Relaxed structures from a DFT study of Nb on Si's site at the 90° Shockley partial in Si (Fd-3m)

They can include metastable forms and reference structures, such as a clean host or a free molecule. Learned potentials proposed many of the starting structures, and made any amorphous part.

The defect in the dipole's cell (NbSi575, net moment 1 μB), relaxed in r2SCAN:
576
Lattice="18.8433 -18.9121 -0.0004 21.0148 18.9121 -0.0003 0 0 15.3992" pbc="T T T"
Si 23.082 -12.99 0.045
Si 18.672 -12.199 0.044
Si 25.254 -12.158 0.034
Si 11.933 -9.847 0.038
Si 18.64 -9.84 -0.001
Si 14.172 -9.046 0.004
Si 30.72 5.798 0.05
Si 26.272 9.056 0
Si 28.507 9.859 0.035
Si 15.164 12.17 0.032
Si 21.755 12.207 0.049
Si 17.338 13.003 0.045
Si 21.005 -16.151 0.109
Si 16.554 -15.345 0.1
Si 16.456 -12.986 0.054
Si 7.476 -6.654 0.06
Si 9.706 -5.786 0.053
Si 9.696 -3.37 0.072
Si 31.776 -2.885 0.127
Si 5.065 -2.747 0.118
Si 35.357 2.762 0.114
Si 8.645 2.896 0.128
Si 30.729 3.382 0.069
Si 4.338 3.569 0.105
Si 32.95 6.667 0.056
Si 23.968 12.999 0.058
Si 17.239 15.357 0.105
Si 23.868 15.359 0.104
Si 19.412 16.174 0.106
Si 37.94 -0.383 0.202
Si 2.478 0.404 0.204
Si 4.736 -0.391 0.269
Si 35.683 0.408 0.267
Si 31.334 -0.607 0.534
Si 9.088 0.618 0.535
Si 29.063 -0.618 1.421
Si 11.358 0.626 1.421
Si 15.743 -0.398 1.684
Si 22.416 -0.387 1.744
Si 18.006 0.39 1.743
Si 24.68 0.401 1.683
Si 26.371 -5.925 1.837
Si 26.433 -3.587 1.796
Si 13.149 -3.473 1.823
Si 19.902 -3.541 1.82
Si 28.647 -2.9 1.78
Si 15.449 -2.743 1.814
Si 22.138 -2.735 1.808
Si 18.283 2.737 1.804
Si 24.976 2.746 1.81
Si 11.772 2.908 1.779
Si 20.521 3.54 1.813
Si 27.276 3.481 1.821
Si 13.987 3.592 1.794
Si 14.047 5.931 1.833
Si 20.629 5.895 1.847
Si 22.876 6.649 1.838
Si 22.961 8.994 1.795
Si 15.296 -9.836 1.933
Si 21.947 -9.843 1.916
Si 28.518 -9.798 1.859
Si 17.528 -9.053 1.918
Si 24.143 -9.037 1.903
Si 30.737 -6.787 1.855
Si 17.561 -6.69 1.874
Si 24.165 -6.693 1.86
Si 13.086 -5.853 1.881
Si 19.794 -5.899 1.863
Si 27.341 5.862 1.878
Si 16.251 6.699 1.852
Si 9.685 6.798 1.855
Si 16.244 9.044 1.878
Si 11.901 9.809 1.858
Si 25.156 9.85 1.933
Si 18.431 9.85 1.883
Si 17.694 -16.139 2.033
Si 19.891 -15.346 2.025
Si 13.092 -13.013 1.987
Si 19.786 -12.991 1.974
Si 15.319 -12.206 1.973
Si 21.984 -12.197 1.964
Si 10.818 -9.023 1.964
Si 10.828 -6.619 1.965
Si 32.915 -5.98 1.964
Si 6.316 -5.886 1.991
Si 32.857 -3.649 2.04
Si 6.245 -3.512 2.029
Si 34.985 -2.755 2.04
Si 8.466 -2.648 2.033
Si 31.959 2.66 2.031
Si 5.437 2.772 2.04
Si 34.179 3.527 2.025
Si 7.566 3.662 2.04
Si 7.507 5.993 1.966
Si 29.599 6.63 1.963
Si 29.615 9.035 1.965
Si 18.432 12.206 1.965
Si 25.101 12.22 1.978
Si 20.624 13.016 1.963
Si 20.525 15.373 2.022
Si 22.73 16.151 2.038
Si 1.407 -0.399 2.124
Si 39.014 0.414 2.121
Si 34.618 -0.408 2.215
Si 5.805 0.426 2.215
Si 8.084 -0.31 2.395
Si 32.338 0.323 2.394
Si 12.369 -0.309 3.416
Si 28.05 0.314 3.415
Si 25.756 -0.398 3.583
Si 14.662 0.396 3.584
Si 29.651 -3.747 3.731
Si 16.553 -3.538 3.746
Si 23.204 -3.53 3.737
Si 18.815 -2.751 3.741
Si 25.426 -2.741 3.713
Si 12.023 -2.649 3.74
Si 19.084 -0.4 3.676
Si 21.34 0.409 3.675
Si 14.986 2.736 3.711
Si 28.4 2.656 3.738
Si 21.61 2.76 3.737
Si 17.206 3.516 3.733
Si 23.874 3.545 3.741
Si 10.772 3.757 3.731
Si 18.639 -9.84 3.848
Si 25.225 -9.824 3.833
Si 20.854 -9.047 3.836
Si 27.421 -9.049 3.786
Si 14.199 -6.665 3.81
Si 20.886 -6.689 3.792
Si 27.425 -6.729 3.766
Si 29.644 -6.052 3.768
Si 16.454 -5.901 3.794
Si 23.1 -5.886 3.78
Si 17.3 5.864 3.771
Si 23.977 5.907 3.781
Si 10.779 6.062 3.768
Si 19.512 6.648 3.778
Si 12.998 6.739 3.764
Si 26.23 6.676 3.808
Si 19.427 8.988 3.811
Si 13 9.06 3.785
Si 15.197 9.836 3.827
Si 16.554 -15.345 3.949
Si 16.456 -12.986 3.903
Si 23.082 -12.99 3.895
Si 18.671 -12.199 3.893
Si 25.255 -12.157 3.884
Si 11.933 -9.846 3.887
Si 14.172 -9.046 3.853
Si 7.475 -6.655 3.91
Si 9.705 -5.787 3.902
Si 9.695 -3.371 3.922
Si 30.729 3.382 3.919
Si 30.72 5.798 3.9
Si 32.95 6.668 3.906
Si 26.263 9.055 3.862
Nb 21.783 9.854 3.85
Si 28.5 9.858 3.889
Si 15.167 12.17 3.884
Si 21.737 12.372 3.93
Si 17.338 13.007 3.895
Si 23.992 13.021 3.918
Si 21.006 -16.148 3.958
Si 31.776 -2.885 3.977
Si 5.079 -2.732 3.968
Si 35.357 2.762 3.964
Si 8.646 2.898 3.978
Si 4.339 3.57 3.955
Si 17.24 15.36 3.956
Si 23.885 15.378 3.958
Si 19.415 16.17 3.964
Si 4.741 -0.381 4.119
Si 37.942 -0.386 4.053
Si 2.48 0.407 4.053
Si 35.684 0.407 4.117
Si 31.334 -0.607 4.384
Si 9.089 0.62 4.385
Si 29.064 -0.618 5.27
Si 11.36 0.628 5.271
Si 15.744 -0.397 5.534
Si 24.68 0.403 5.532
Si 26.433 -3.587 5.646
Si 28.648 -2.9 5.63
Si 22.417 -0.386 5.593
Si 18.007 0.393 5.595
Si 11.775 2.911 5.63
Si 13.99 3.596 5.645
Si 28.519 -9.798 5.708
Si 30.738 -6.787 5.704
Si 17.561 -6.69 5.723
Si 24.165 -6.693 5.71
Si 13.087 -5.852 5.731
Si 19.794 -5.899 5.712
Si 26.371 -5.925 5.686
Si 13.149 -3.472 5.673
Si 19.902 -3.54 5.67
Si 15.45 -2.742 5.665
Si 22.138 -2.735 5.658
Si 18.285 2.742 5.655
Si 24.976 2.748 5.66
Si 20.522 3.55 5.667
Si 27.276 3.483 5.671
Si 14.054 5.936 5.684
Si 20.626 5.91 5.706
Si 27.342 5.863 5.729
Si 16.261 6.704 5.704
Si 22.866 6.683 5.713
Si 9.685 6.798 5.705
Si 11.902 9.809 5.707
Si 13.092 -13.013 5.836
Si 19.786 -12.991 5.824
Si 15.319 -12.206 5.822
Si 21.983 -12.197 5.814
Si 15.296 -9.836 5.782
Si 21.947 -9.843 5.765
Si 17.528 -9.053 5.768
Si 10.82 -9.022 5.814
Si 24.142 -9.037 5.753
Si 10.829 -6.618 5.815
Si 32.916 -5.98 5.814
Si 6.325 -5.881 5.844
Si 7.507 5.993 5.815
Si 29.6 6.631 5.813
Si 29.617 9.036 5.816
Si 16.274 9.052 5.755
Si 18.47 9.868 5.777
Si 25.188 9.853 5.819
Si 18.441 12.223 5.814
Si 25.116 12.224 5.837
Si 17.693 -16.137 5.883
Si 19.891 -15.346 5.875
Si 32.857 -3.648 5.89
Si 6.249 -3.508 5.88
Si 34.985 -2.754 5.891
Si 8.469 -2.645 5.886
Si 31.959 2.661 5.881
Si 5.437 2.773 5.892
Si 34.179 3.528 5.875
Si 7.567 3.662 5.891
Si 22.99 9.037 5.89
Si 20.62 13.067 5.867
Si 20.52 15.408 5.904
Si 22.732 16.162 5.89
Si 1.409 -0.391 5.973
Si 39.013 0.415 5.974
Si 34.619 -0.407 6.066
Si 5.807 0.428 6.069
Si 8.087 -0.308 6.246
Si 32.338 0.323 6.243
Si 12.375 -0.303 7.266
Si 28.05 0.314 7.265
Si 25.756 -0.397 7.432
Si 14.669 0.406 7.434
Si 19.084 -0.4 7.526
Si 21.34 0.407 7.525
Si 27.421 -9.05 7.635
Si 20.885 -6.689 7.642
Si 27.426 -6.731 7.615
Si 29.644 -6.052 7.617
Si 16.454 -5.901 7.644
Si 23.1 -5.886 7.629
Si 29.651 -3.747 7.58
Si 16.553 -3.538 7.596
Si 23.204 -3.529 7.586
Si 18.815 -2.751 7.591
Si 25.426 -2.74 7.562
Si 12.027 -2.644 7.591
Si 14.998 2.75 7.561
Si 28.401 2.656 7.588
Si 21.61 2.758 7.588
Si 17.221 3.54 7.584
Si 23.875 3.54 7.593
Si 10.772 3.758 7.581
Si 17.325 5.897 7.625
Si 23.976 5.903 7.638
Si 10.779 6.063 7.617
Si 12.998 6.74 7.614
Si 19.54 6.701 7.636
Si 12.996 9.06 7.636
Si 23.082 -12.989 7.745
Si 18.671 -12.199 7.743
Si 25.255 -12.157 7.734
Si 11.934 -9.846 7.738
Si 18.639 -9.84 7.698
Si 25.225 -9.824 7.682
Si 14.172 -9.046 7.703
Si 20.854 -9.047 7.685
Si 14.2 -6.665 7.66
Si 26.231 6.678 7.659
Si 19.577 9.059 7.682
Si 26.3 9.06 7.73
Si 15.19 9.838 7.684
Si 21.786 9.868 7.729
Si 15.167 12.172 7.735
Si 17.339 13.007 7.746
Si 21.006 -16.147 7.809
Si 16.554 -15.344 7.8
Si 16.456 -12.985 7.753
Si 7.483 -6.651 7.763
Si 9.711 -5.783 7.754
Si 9.699 -3.367 7.773
Si 31.776 -2.885 7.827
Si 5.069 -2.743 7.818
Si 35.356 2.766 7.814
Si 8.646 2.898 7.829
Si 30.73 3.382 7.769
Si 4.339 3.571 7.806
Si 30.721 5.798 7.75
Si 32.951 6.667 7.756
Si 28.526 9.862 7.753
Si 21.755 12.229 7.755
Si 23.972 13.006 7.762
Si 17.239 15.361 7.807
Si 23.871 15.366 7.805
Si 19.406 16.193 7.829
Si 37.937 -0.37 7.911
Si 2.48 0.408 7.905
Si 4.738 -0.388 7.968
Si 35.68 0.412 7.969
Si 31.335 -0.607 8.233
Si 9.09 0.621 8.236
Si 29.064 -0.619 9.119
Si 11.361 0.629 9.121
Si 15.745 -0.395 9.384
Si 22.417 -0.387 9.443
Si 18.008 0.396 9.444
Si 24.681 0.401 9.382
Si 26.37 -5.926 9.535
Si 26.434 -3.589 9.493
Si 13.151 -3.471 9.523
Si 19.902 -3.541 9.52
Si 28.647 -2.9 9.479
Si 15.451 -2.74 9.514
Si 22.138 -2.736 9.507
Si 18.287 2.745 9.505
Si 24.978 2.746 9.512
Si 11.776 2.91 9.48
Si 27.278 3.482 9.521
Si 13.991 3.596 9.495
Si 20.523 3.551 9.516
Si 14.053 5.935 9.534
Si 15.298 -9.835 9.632
Si 21.946 -9.842 9.615
Si 28.516 -9.798 9.558
Si 17.529 -9.053 9.618
Si 24.141 -9.037 9.601
Si 30.736 -6.787 9.555
Si 17.561 -6.69 9.573
Si 24.165 -6.694 9.559
Si 13.089 -5.851 9.581
Si 19.794 -5.899 9.562
Si 20.632 5.911 9.556
Si 27.342 5.862 9.579
Si 16.259 6.704 9.555
Si 22.865 6.704 9.564
Si 9.684 6.798 9.554
Si 16.28 9.049 9.598
Si 22.903 9.07 9.632
Si 11.899 9.809 9.558
Si 18.477 9.856 9.609
Si 25.138 9.852 9.639
Si 17.694 -16.133 9.735
Si 19.892 -15.344 9.726
Si 13.093 -13.012 9.687
Si 19.786 -12.99 9.674
Si 15.319 -12.206 9.672
Si 21.983 -12.196 9.663
Si 10.828 -9.022 9.67
Si 10.832 -6.617 9.667
Si 32.914 -5.98 9.665
Si 6.322 -5.883 9.691
Si 32.855 -3.648 9.74
Si 6.246 -3.511 9.729
Si 34.983 -2.755 9.742
Si 8.467 -2.646 9.734
Si 31.96 2.661 9.731
Si 5.437 2.77 9.741
Si 34.18 3.528 9.726
Si 7.565 3.661 9.741
Si 7.506 5.993 9.665
Si 29.601 6.63 9.664
Si 29.629 9.035 9.675
Si 18.441 12.211 9.663
Si 25.11 12.223 9.679
Si 20.637 13.012 9.684
Si 20.53 15.369 9.732
Si 22.729 16.157 9.737
Si 1.408 -0.394 9.822
Si 39.015 0.421 9.827
Si 34.617 -0.408 9.917
Si 5.804 0.424 9.917
Si 8.085 -0.309 10.095
Si 32.337 0.323 10.094
Si 12.374 -0.304 11.116
Si 28.051 0.312 11.114
Si 25.759 -0.404 11.279
Si 14.669 0.406 11.284
Si 29.649 -3.747 11.43
Si 16.554 -3.538 11.445
Si 23.204 -3.531 11.435
Si 18.815 -2.75 11.44
Si 25.427 -2.745 11.41
Si 12.026 -2.645 11.44
Si 19.084 -0.399 11.375
Si 21.34 0.408 11.374
Si 14.998 2.749 11.411
Si 28.403 2.654 11.437
Si 21.61 2.759 11.436
Si 17.22 3.539 11.434
Si 23.873 3.546 11.44
Si 10.772 3.757 11.43
Si 18.64 -9.84 11.548
Si 25.221 -9.824 11.531
Si 20.854 -9.047 11.535
Si 27.416 -9.05 11.483
Si 14.201 -6.665 11.51
Si 20.886 -6.689 11.492
Si 27.424 -6.73 11.465
Si 29.642 -6.052 11.467
Si 16.455 -5.9 11.494
Si 23.1 -5.887 11.479
Si 17.323 5.896 11.475
Si 23.972 5.91 11.484
Si 10.778 6.062 11.467
Si 12.997 6.739 11.463
Si 19.538 6.7 11.485
Si 26.227 6.677 11.508
Si 12.998 9.06 11.483
Si 19.569 9.059 11.529
Si 15.195 9.836 11.527
Si 21.783 9.855 11.545
Si 16.456 -12.984 11.604
Si 23.081 -12.991 11.595
Si 18.672 -12.199 11.593
Si 25.254 -12.158 11.584
Si 11.941 -9.846 11.59
Si 14.177 -9.045 11.554
Si 7.477 -6.653 11.61
Si 9.708 -5.785 11.603
Si 9.696 -3.369 11.622
Si 30.731 3.381 11.619
Si 30.722 5.797 11.6
Si 32.952 6.668 11.607
Si 26.259 9.058 11.559
Si 28.5 9.86 11.59
Si 15.168 12.17 11.583
Si 21.752 12.215 11.6
Si 17.341 13.003 11.595
Si 23.969 13.001 11.609
Si 21.005 -16.149 11.659
Si 16.554 -15.343 11.651
Si 31.774 -2.885 11.677
Si 5.066 -2.747 11.667
Si 35.358 2.762 11.664
Si 8.646 2.897 11.678
Si 4.338 3.569 11.655
Si 17.24 15.357 11.655
Si 23.869 15.361 11.654
Si 19.416 16.167 11.664
Si 4.737 -0.391 11.818
Si 37.942 -0.388 11.754
Si 2.479 0.405 11.754
Si 35.685 0.407 11.817
Si 31.333 -0.606 12.084
Si 9.088 0.619 12.085
Si 29.063 -0.619 12.971
Si 11.359 0.628 12.97
Si 15.744 -0.396 13.233
Si 24.683 0.394 13.226
Si 26.433 -3.588 13.345
Si 28.647 -2.9 13.33
Si 22.418 -0.389 13.291
Si 18.007 0.394 13.293
Si 11.775 2.909 13.329
Si 13.989 3.595 13.344
Si 28.512 -9.799 13.405
Si 30.735 -6.787 13.403
Si 17.561 -6.69 13.424
Si 24.165 -6.693 13.409
Si 13.087 -5.852 13.43
Si 19.794 -5.9 13.412
Si 26.37 -5.925 13.386
Si 13.15 -3.472 13.372
Si 19.902 -3.542 13.369
Si 15.451 -2.741 13.364
Si 22.138 -2.737 13.356
Si 18.285 2.743 13.355
Si 24.981 2.735 13.35
Si 20.522 3.547 13.365
Si 27.278 3.48 13.368
Si 14.051 5.933 13.383
Si 20.63 5.906 13.404
Si 27.342 5.862 13.427
Si 16.256 6.703 13.404
Si 22.864 6.695 13.414
Si 9.683 6.797 13.403
Si 16.275 9.047 13.446
Si 22.896 9.06 13.449
Si 11.892 9.809 13.401
Si 13.093 -13.014 13.537
Si 19.786 -12.991 13.524
Si 15.319 -12.206 13.523
Si 21.983 -12.196 13.513
Si 15.299 -9.836 13.484
Si 21.947 -9.843 13.465
Si 17.529 -9.053 13.469
Si 10.822 -9.023 13.513
Si 24.142 -9.037 13.453
Si 10.829 -6.618 13.515
Si 32.914 -5.979 13.512
Si 6.318 -5.885 13.54
Si 7.505 5.992 13.514
Si 29.6 6.63 13.512
Si 29.62 9.035 13.511
Si 25.129 9.847 13.487
Si 18.472 9.853 13.458
Si 18.439 12.208 13.514
Si 25.106 12.219 13.527
Si 20.638 13.004 13.532
Si 17.694 -16.137 13.582
Si 19.891 -15.346 13.576
Si 32.855 -3.648 13.588
Si 6.244 -3.513 13.578
Si 34.984 -2.756 13.589
Si 8.465 -2.648 13.584
Si 31.96 2.66 13.581
Si 5.436 2.769 13.59
Si 34.18 3.527 13.575
Si 7.565 3.66 13.59
Si 20.531 15.361 13.579
Si 22.729 16.154 13.586
Si 1.407 -0.398 13.672
Si 39.014 0.416 13.671
Si 34.618 -0.409 13.765
Si 5.803 0.422 13.766
Si 8.084 -0.311 13.944
Si 32.338 0.323 13.943
Si 12.373 -0.305 14.965
Si 28.05 0.314 14.965
Si 25.756 -0.398 15.132
Si 14.667 0.404 15.133
Si 19.083 -0.403 15.224
Si 21.34 0.403 15.222
Si 27.421 -9.05 15.335
Si 20.886 -6.689 15.342
Si 27.425 -6.73 15.315
Si 29.644 -6.052 15.317
Si 16.454 -5.901 15.343
Si 23.1 -5.886 15.33
Si 29.65 -3.747 15.28
Si 16.553 -3.539 15.295
Si 23.204 -3.53 15.286
Si 18.814 -2.753 15.29
Si 25.426 -2.741 15.262
Si 12.025 -2.646 15.289
Si 14.995 2.747 15.261
Si 28.4 2.655 15.287
Si 21.611 2.751 15.283
Si 17.218 3.535 15.283
Si 23.879 3.521 15.278
Si 10.77 3.756 15.28
Si 17.32 5.892 15.323
Si 23.982 5.873 15.315
Si 10.775 6.061 15.316
Si 12.993 6.738 15.312
Si 19.534 6.694 15.332
Si 12.983 9.058 15.326
Si 25.224 -9.824 15.382
Si 20.854 -9.047 15.386
Si 14.199 -6.666 15.36
Si 26.227 6.672 15.356
Si 19.561 9.051 15.375
Si 15.173 9.836 15.363
Si 21.776 9.847 15.364
